First-principles data

At the rVV10 level, Bi2SSe2 (Cm) shows a volume per atom of 29 A^3/atom.
According to r2SCAN+D3(BJ)-ATM, Sr2ZrTaO6 (strontium zirconium tantalum oxide) (Fm-3m) has a volume per atom of 14 A^3/atom.
At the MACE-MPA-0 (machine-learned potential) level, CsRb3RhO4 (cesium rubidium rhodium oxide) (Cm) shows a volume per atom of 23 A^3/atom.
According to r2SCAN, SrCa3Cu2Sb2 (P-4m2) has a volume per atom of 27 A^3/atom.
At the PBEsol level, AgAlCuGaTe4 (C2) shows a volume per atom of 28 A^3/atom.
At the PBEsol level, Ba2SbH (P4/nmm) shows a volume per atom of 31 A^3/atom.
According to HSE06, Cs2Rb2K4Pd3PtTe8 (P1) has a volume per atom of 35 A^3/atom.
At the r2SCAN level, As3BaGe7P9 (P1) shows a volume per atom of 22 A^3/atom.
According to rigid-ion Morse (force field), CaGe2O7Zr (C2) has a volume per atom of 14 A^3/atom.
According to HSE06, Mg3SnSe4 (magnesium tin selenide) (I-42m) has a volume per atom of 29 A^3/atom.
According to SevenNet-0 (machine-learned potential), Hg2Cd3S3Te2 (Cm) has a volume per atom of 30 A^3/atom.
At the MACE-MPA-0 (machine-learned potential) level, Ba2TaN3 (barium tantalum nitride) (C2/c) shows a volume per atom of 21 A^3/atom.